r2SCAN+rVV10 gives rutile-phase TiO2 with 1 substitutional Hf on the Ti sublattice per 8-formula-unit supercell (commensurately strained (110) thin film on MoO2, film space group Cm, ideal rutile frame with b ≥ a) (remark: not checked against measurements; for one orientation of the dopants; undoped rutile TiO2 comes out much too soft; includes local shifts around the defects) an average a-axis polar displacement of titanium atoms of 0.032 angstrom, a mean polar off-centring of titanium along the b axis of 0.032 angstrom and a mean polar off-centring of titanium along the c axis of 0.001 angstrom.
DFT-LDA gives rutile-type TiO2 with 2 substitutional Al on the Ti sublattice and 1 vacancy on the O sublattice per 16-formula-unit cell (lowest arrangement found, (101) film clamped to the lattice of IrO2, space group Cm, the ideal rutile cell's axes) (remark: not checked against measurements; the rutile cell can't hold a distortion that may lower it; functionals give different space groups; for one orientation of the dopants; undoped rutile TiO2 comes out much too soft; includes local shifts around the defects) an average a-axis polar displacement of titanium atoms of 0.035 angstrom, a mean polar off-centring of titanium along the b axis of 0.033 angstrom and a mean polar off-centring of titanium along the c axis of 0.000 angstrom.